bare Mo(110), surface Mo atom (bonded to 10 Mo, and to O of the adsorbate; 0.1 Å above the adsorbate-free surface's top heavy atom) beside reacted WOCl4 (split into Cl3OW (on Mo) and Cl (on Mo)), coverage 0.89 per nm² by r2SCAN+rVV10 (remark: other products may be lower) → shortest Mo–Mo bond length 2.58 angstrom, maximum Mo–Mo bond length 3.22 angstrom, molybdenum–oxygen bond distance to the adsorbate 2.01 angstrom
a-InGaZnO (In:Ga:Zn = 2:3:1), Ga atom (neighbours O at 1.85, 1.87 and 1.88 Å; H at 1.55 Å; nearest metal Ga at 2.95 Å; 1.55 Å from the defect) at an O vacancy holding two H (charge 0; as two H on metals; the missing O was bonded to 1 In, 2 Ga and 1 Zn; nearest metals Ga at 2.0 Å, Ga at 2.2 Å, In at 2.3 Å, Zn at 2.8 Å and Ga at 3.4 Å) by LAK on r2SCAN geometries (remark: such values missed their lab check; a learned potential made the glass) → gallium-71 quadrupolar coupling C_Q -19.4 MHz, quadrupolar asymmetry parameter η_Q 0.74
AlP (F-43m) with 6.25% of the P atoms replaced by O (1.5×10²¹ cm⁻³), periodic array of neutral dopants, at the undoped r2SCAN lattice, site symmetry 3m, no spin-orbit coupling by TASK on r2SCAN geometries (remark: not checked against measurements) → projection of the CBM state onto O 1.7 %, conduction-band-edge spin splitting ΔE_c (minority − majority) -0.083 eV
Cl-terminated m-HfO2(-111) (9.2 Cl nm⁻²), ligand transfer Cl* + CF3COOH → CF3COO* + HCl, which hands CF3COO to a top Hf atom (originally bonded to 4 O and 3 Cl), 1.31 nm² cell by r2SCAN+rVV10 (remark: not checked against measurements; a far lower form of the product probably exists; includes the strain of a crowded layer) → energy of the adsorbed product state with respect to the separated reactants -0.22 eV
InGaZnO4 [#10], nearest-neighbor Li_Zn–F_i pair, Ga and Zn ordered in rows, charge -1, spin 1/2, about C1 symmetry, nucleus: Ga with 1 F at 1.87 Å and 5 O at 1.90 to 2.14 Å, 2.14 Å from the atom with the most spin by DD-PBE0 on HSE06 geometries → ⁶⁹Ga quadrupole coupling constant -25.7 MHz, integrated spin magnetization in the atom's Voronoi volume -0.003 electrons
β-Ga2O3, nearest-neighbor Ca_Ga–Cl_O pair, in its lowest form at each charge by HSEsol (remark: not checked against measurements) → transition level ε(+1/0) measured from the VBM 0.40 eV, ∂(ε(+1/0) − E_VBM)/∂P -8 meV/GPa, pressure coefficient of the depth of the (+1/0) charge transition level below the conduction band edge 53 meV/GPa
SnSSe(S-Sn-Se)/ZrS2 on sliding AbC AcB → AbC BaC, SnSSe on top and its atoms listed from the bottom, sites lettered from the bottom, anions in capitals, strained to a common lattice by rev-vdW-DF2 (remark: not checked against measurements) → unit cell length a 3.706 angstrom, change in the electrostatic potential jump, upper minus lower vacuum -68.4 mV, switchable 2D polarisation (half the magnitude of the change in vertical dipole per unit area) 0.303 pC/m
cleavage by F⁻ ion in water of the Si-O bond linking Si(OH)3 and OSi(CH3)3 in a cluster model of a silylated oxide or low-k film, 3 further explicit waters, etchant at 1 mol/L, associative path by LC-ωPBE-D3(BJ)/SMD//B3LYP-D4 (remark: this method missed its lab check) → overall free-energy barrier ΔG‡ (25 °C, largest climb from the reactants or any earlier minimum) 86.4 kJ mol⁻¹, decadic logarithm of the Eyring–Polanyi rate per bond in s⁻¹ at 25 °C with etchant at 1 mol dm⁻³ -2.3
bare gold (111) facet, etch step CH3Cl(g) → CH3 (on 1 Au) + Cl (on 3 Au) (CH3Cl breaking its C-Cl bond), 1.16 nm² cell by rev-vdW-DF2//r2SCAN+rVV10 (remark: not checked against measurements) → E_ads before reaction (negative = bound) -0.30 eV, reaction energy ΔE_r from the isolated reactants to the product -0.13 eV
amorphous In-Ga oxide (In:Ga = 1:5), Ga atom (bonded to 4 O; to 5 O without the defect; 2.09 Å from the defect) at an O vacancy (charge 0; the missing O was bonded to 3 Ga; nearest metals Ga at 1.4 Å, Ga at 1.7 Å, Ga at 2.1 Å, Ga at 3.1 Å and Ga at 3.6 Å) by HSE06 on r2SCAN geometries (remark: such values missed their lab check; a learned potential made the glass) → gallium-71 quadrupolar coupling C_Q 41.1 MHz
GaSb [F-43m], in compression along [100], other stresses relaxed by r2SCAN → deformation energy (12% compressive strain) 74.1 meV per atom, deformation energy (14% compressive strain) 97.2 meV per atom, deformation energy (16% compressive strain) 121.7 meV per atom, deformation energy (18% compressive strain) 147.1 meV per atom, deformation energy (20% compressive strain) 172.8 meV per atom
α-quartz SiO2(0001) with 9.7 geminal silanols per nm², after adding 2.8 HF per nm², one impact of a neutral 50 eV Ar atom, incident along the normal, on a line that passes 1.49 Å from H 2.4 Å above the top and 1.65 Å from O 1.6 Å above the top, slab at 0 K, depths below the host's highest atom, negative above it by r2SCAN molecular dynamics (remark: one trajectory, not a mean) → instantaneous penetration depth of the projectile at 27.6 fs -1.06 angstrom, instantaneous penetration depth of the projectile at 29.6 fs -0.86 angstrom, instantaneous penetration depth of the projectile at 47.8 fs 0.00 angstrom, instantaneous penetration depth of the projectile at 94.3 fs 1.17 angstrom, instantaneous penetration depth of the projectile at 175 fs 1.33 angstrom, instantaneous penetration depth of the projectile at 252.1 fs 0.28 angstrom